Computed values

We ran r²SCAN on Mg3O(CN2)2 (P-3m1) and found that its low-frequency dielectric constant is 9.0.
We ran r2SCAN+rVV10 on monoclinic CaBr2 (calcium dibromide) (C2/c, #15) and found that its low-frequency dielectric constant is 5.6.
We ran r²SCAN on CdBe4Te5 (I-4) and found that its low-frequency dielectric constant is 9.0.
We ran r²SCAN on monoclinic MgBeSi2N4 (Pc, #7) and found that its low-frequency dielectric constant is 9.2.